Simulation summary

Q: What does HSE06 give for the point defect Pd(In) in Al1 In1 P2 in P-4m2, No. 115?
A: The highest stable defect charge state is 1 e and the lower end of the stable charge-state range is -2 e.

Task: estimate the HSE06 result for the point defect Pb(Hf) in HfZrO₄ (hafnium zirconate) in P2₁, No. 4 (atomically ordered alloy) (remark: a further charge may be stable).
Answer: highest stable defect charge state 0.00 e and lower end of the stable charge-state range -2 e

Task: estimate the HSE06 result for the point defect Oᵢ in Bi3 Sb1 Te6 in R-3m, No. 166 (atomically ordered alloy) (remark: a charge may not be stable; a lower state may be missing; this method missed its lab check).
Answer: highest stable defect charge state 0.00 e and lower end of the stable charge-state range -2 e

Q: What does HSE06 give for interstitial B in GaAlSb2 in P-4m2 (an ordered alloy) (remark: a lower state may be missing; the guest may have taken a host atom's site; a further charge may be stable; this method missed its lab check)?
A: The highest stable defect charge state is 1 e.

Q: What does r2SCAN with HSE06 band edges give for C on Al's site in InAl3P4 in P-43m (an ordered alloy) (remark: this method missed its lab check)?
A: The highest stable defect charge state is 1 e and the lower end of the stable charge-state range is -1 e.

Q: What does r2SCAN with HSE06 band edges give for the point defect Re(Al) in Al7 N8 Sc1 in Cm, No. 8 (alloy with ordered site occupancy, 2a crystallographic site with 4 adjacent nitrogen atoms, 1.91 Å away on average) (remark: a charge may not be stable; the carriers may be the host's own)?
A: The highest stable defect charge state is 4 e.

Q: What does HSE06 give for the point defect Sb(Cd) in Cd1 Mg3 Te4 in P-43m, No. 215 (atomically ordered alloy) (remark: a charge may not be stable)?
A: The highest stable defect charge state is 2 e.

Q: What does HSE06 give for the point defect Pb(Al) in cubic aluminum monophosphide (remark: a further charge may be stable; this method missed its lab check)?
A: The highest stable defect charge state is 1 e and the lower end of the stable charge-state range is 0.00 e.